DFT results

According to DFT-r2SCAN, the (010) face of monoclinic BaCuSn [C2/m] (t_film = 8.7 Å) has a surface energy σ of 0.87 J/m^2. According to BEEF-vdW, the (100) face of tetragonal MnAu₃ [I4/mmm] (t_film = 8.0 Å) (remark: doubtful: it includes the strain energy of another functional's geometry) has a surface energy σ of 0.97 J/m^2. At the rigid-ion Morse (force field) level, the (100) face of monoclinic Zn₂Ge₃O₈ [C2/m] (t_film = 9.6 Å) shows a surface energy σ of 0.85 J/m^2. According to HSE12, the (100) face of tetragonal SrLaGaO₄ [I4mm] (t_film = 5.8 Å) (remark: doubtful: it includes the strain energy of another functional's geometry) has a surface energy σ of 1.27 J/m^2. According to DFT-r2SCAN, the (101) face of tetragonal FeSn₄ [P4/mcc] (t_film = 6.4 Å) (remark: doubtful: it includes the strain energy of another functional's geometry) has a surface energy σ of 0.46 J/m^2. According to optPBE-vdW, the (100) surface of BaPt4Si4 [I4/m] (16.9 Å film) (remark: doubtful: it includes the strain energy of another functional's geometry) has a surface energy σ of 1.25 J/m^2. At the optB88-vdW level, the (100) face of tetragonal Y₄SiGeS₂ [I-4m2] (t_film = 5.6 Å) (remark: doubtful: it includes the strain energy of another functional's geometry) shows a surface energy σ of 0.93 J/m^2. According to DFT-HSE06, the (100) face of tetragonal Sc₂ZrIn [I4/mmm] (t_film = 6.6 Å) (remark: doubtful: it includes the strain energy of another functional's geometry) has a surface energy σ of 1.42 J/m^2. According to r²SCAN+rVV10, the (010) surface of SrS2 [C2/c] (9.0 Å film) has a surface energy σ of 0.87 J/m^2. According to MS1, the (010) face of monoclinic Sc₂Te₃ [P2₁/m] (t_film = 8.1 Å) (remark: doubtful: it includes the strain energy of another functional's geometry) has a surface energy σ of 0.53 J/m^2. According to DFT-PBEsol, the (11-20) face of trigonal Ni₂In₃ [P-3m1] (t_film = 6.5 Å) has a surface energy σ of 1.13 J/m^2. According to PET-OMAD-S (machine-learned potential), the (100) face of triclinic V₂Mo₁₃ [P-1] (t_film = 10.2 Å) has a surface energy σ of 3.33 J/m^2. At the HISS level, the (010) face of orthorhombic V₂Rh₃ [Immm] (t_film = 3.6 Å) (remark: doubtful: it includes the strain energy of another functional's geometry) shows a surface energy σ of 2.24 J/m^2. At the DFT-HSE06 level, the (11-20) face of hexagonal LuCuSi [P6₃/mmc] (t_film = 6.1 Å) (remark: doubtful: it includes the strain energy of another functional's geometry) shows a surface energy σ of 1.84 J/m^2. At the DFT-PBEsol level, the (11-20) surface of LaAuAs [P63/mmc] (4.4 Å film) shows a surface energy σ of 0.99 J/m^2. According to DFT-r2SCAN, the (110) face of orthorhombic Ti₃SiO [Cmcm] (t_film = 6.0 Å) has a surface energy σ of 2.14 J/m^2. According to DFT-PBEsol, the (100) surface of SrCu2SiS4 [I-42m] (9.2 Å film) has a surface energy σ of 0.43 J/m^2. According to DFT-HSE06, the (010) surface of RbTlO [C2/m] (11.0 Å film) has a surface energy σ of 0.24 J/m^2. At the DFT-r2SCAN level, the (101) face of tetragonal Zr₂TiZn₃ [P4/mmm] (t_film = 9.2 Å) shows a surface energy σ of 2.08 J/m^2. At the LAK level, the (100) surface of InAl2P2Sb [I-4m2] (4.1 Å film) (remark: doubtful: it includes the strain energy of another functional's geometry) shows a surface energy σ of 0.59 J/m^2. According to WC, the (001) face of monoclinic Ba₃Cu₂Si₄ [C2/m] (t_film = 8.7 Å) (remark: doubtful: it includes the strain energy of another functional's geometry) has a surface energy σ of 0.89 J/m^2. At the DFT-PBEsol level, the (110) face of tetragonal TiTaNbRu₃ [P4mm] (t_film = 6.5 Å) shows a surface energy σ of 2.63 J/m^2. According to DFT-PBEsol, the (110) face of orthorhombic BaSr₃Pd [Cmc2₁] (t_film = 14.8 Å) (remark: doubtful: the cells may differ in a second way, such as a distortion that only some of them made, so their differences needn't come from the stated change) has a surface energy σ of 0.52 J/m^2. At the DFT-HSE06 level, the (100) face of tetragonal CaPd₂In₇ [I4/mmm] (t_film = 9.2 Å) (remark: doubtful: it includes the strain energy of another functional's geometry) shows a surface energy σ of 0.77 J/m^2.